Computed values

When Rh2PtIn (I4/mmm) is calculated with PET-OMAD-S (machine-learned potential), the min. optical phonon freq. at Γ (imag. as negative) is 129.2 cm^-1. We ran PET-OMAD-S (machine-learned potential) on K2TlCl3 (Immm) and found that its min. optical phonon freq. at Γ (imag. as negative) is 45.45 cm^-1. When La5Ir2Zn5 (C2/m) is calculated with DFT-PBEsol, the min. optical phonon freq. at Γ (imag. as negative) is 44.07 cm^-1. When Fe4CoSi (P4/mmm) is calculated with MACE-MPA-0 (machine-learned potential), the min. optical phonon freq. at Γ (imag. as negative) is 145.3 cm^-1. We ran PET-OMat-S (machine-learned potential) on SrCa2N2 (P-3m1) and found that its min. optical phonon freq. at Γ (imag. as negative) is 83.17 cm^-1. When LiCdI3 (C2/m) is calculated with PET-MAD-S 1.6+D3(BJ) (machine-learned potential), the min. optical phonon freq. at Γ (imag. as negative) is 21.91 cm^-1. When MnAg3Se4 (I-42m) is calculated with MACE-MPA-0 (machine-learned potential), the min. optical phonon freq. at Γ (imag. as negative) is 34.86 cm^-1. We ran MACE-MPA-0 (machine-learned potential) on Pt4GaSn (P4/mmm) and found that its min. optical phonon freq. at Γ (imag. as negative) is 67.56 cm^-1. When La2RhAl4Ge2 (I4/mmm) is calculated with PET-OMAD-S (machine-learned potential), the min. optical phonon freq. at Γ (imag. as negative) is 62.18 cm^-1. We ran PET-OMAD-S (machine-learned potential) on SrAg2AlSe4 (I222) and found that its min. optical phonon freq. at Γ (imag. as negative) is 40.02 cm^-1. When BeGeSb2 (I-42d) is calculated with DFT-PBEsol, the min. optical phonon freq. at Γ (imag. as negative) is 64.96 cm^-1. We ran DFT-PBEsol on YScInAl (F-43m) and found that its min. optical phonon freq. at Γ (imag. as negative) is 153.6 cm^-1. We ran DFT-PBEsol on Sc4RhPd2Ag (R-3m) and found that its min. optical phonon freq. at Γ (imag. as negative) is 72.63 cm^-1. When V8W (I4/mmm) is calculated with MACE-MPA-0 (machine-learned potential), the min. optical phonon freq. at Γ (imag. as negative) is 122.0 cm^-1. We ran DFT-PBEsol on V2W (P-3m1) and found that its min. optical phonon freq. at Γ (imag. as negative) is 195.6 cm^-1. When BaSrSi (F-43m) is calculated with MACE-MPA-0+D3(BJ) (machine-learned potential), the min. optical phonon freq. at Γ (imag. as negative) is 91.94 cm^-1. When VMnFeGa (F-43m) is calculated with DFT-PBEsol, the min. optical phonon freq. at Γ (imag. as negative) is 209.9 cm^-1. We ran DFT-PBEsol on Ba2MgS2I2 (I4/mmm) and found that its min. optical phonon freq. at Γ (imag. as negative) is 52.04 cm^-1. We ran DFT-PBEsol on RuFeIr3 (C2/m) and found that its min. optical phonon freq. at Γ (imag. as negative) is 76.72 cm^-1. When CoNiZnGe (F-43m) is calculated with MACE-MPA-0 (machine-learned potential), the min. optical phonon freq. at Γ (imag. as negative) is 152.0 cm^-1. When TiNbAl6 (C2/m) is calculated with PET-OMat-S (machine-learned potential), the min. optical phonon freq. at Γ (imag. as negative) is 159.9 cm^-1. We ran DFT-PBEsol on Fe4Pt4Ni (I4/mmm) and found that its min. optical phonon freq. at Γ (imag. as negative) is 79.18 cm^-1. We ran SevenNet-0 (machine-learned potential) on Fe3Pt2Ni5 (P4/mmm) and found that its min. optical phonon freq. at Γ (imag. as negative) is 39.04 cm^-1. When Ti4IrCu (P4/mmm) is calculated with DFT-PBEsol, the min. optical phonon freq. at Γ (imag. as negative) is 97.61 cm^-1.